First-principles data

Cs2AgAuO2 in Amm2, (2,2) superlattice by r2SCAN+D3(BJ) -> harmonic mean of the directional hole effective masses 0.609 mₑ
anti-Ruddlesden–Popper Ca4As2O in I4/mmm by revPBE -> harmonic mean of the directional hole effective masses 0.350 mₑ
Li2NbBiO6 in R-3, (1,1) superlattice by GGA-PBEsol -> harmonic mean of the directional hole effective masses 2.252 mₑ
CdHgZn2S4 in P3m1, 1 + 1 superlattice by GGA-PBEsol -> harmonic mean of the directional hole effective masses 0.329 mₑ
InGaAl2As3Sb in P21, 2 + 2 superlattice by GGA-PBE -> harmonic mean of the directional hole effective masses 0.137 mₑ
LiBiTiSnO6 in R3, (1,1) superlattice by GGA-PBEsol -> harmonic mean of the directional hole effective masses 1.386 mₑ, highest phonon frequency at q = 0 for the cell used in the calculation 742.0 cm⁻¹
GeSiO4 in Pmn21 by GGA-PBEsol -> harmonic mean of the directional hole effective masses 1.275 mₑ
MgZnCd2Te4 in P-4m2, (1,1) superlattice by LDA -> harmonic mean of the directional hole effective masses 0.201 mₑ
LaLuTa2O8 in C2, (1,1) superlattice by SCAN -> harmonic mean of the directional hole effective masses 1.918 mₑ
rhombohedral perovskite LaAlO3 by GGA-PBEsol (remark: doubtful) -> harmonic mean of the directional hole effective masses 1.614 mₑ
Li2TaNbO6 in R3, (2,2) superlattice by GGA-PBEsol (remark: doubtful) -> harmonic mean of the directional hole effective masses 2.459 mₑ
CdZnSeS in P-4m2, 4 + 4 superlattice by GGA-PBEsol -> harmonic mean of the directional hole effective masses 0.295 mₑ
Li6O2BrCl in P4/mmm, 1 + 1 superlattice by GGA-PBEsol (remark: doubtful) -> harmonic mean of the directional hole effective masses 1.102 mₑ
K2SeBr6 in Fm-3m by GGA-PBE (remark: doubtful) -> harmonic mean of the directional hole effective masses 1.167 mₑ
fergusonite LuTaO4 in C2/c by SCAN -> harmonic mean of the directional hole effective masses 1.892 mₑ
K2PtSeS in Pmmn, (2,2) superlattice by GGA-PBE -> harmonic mean of the directional hole effective masses 1.685 mₑ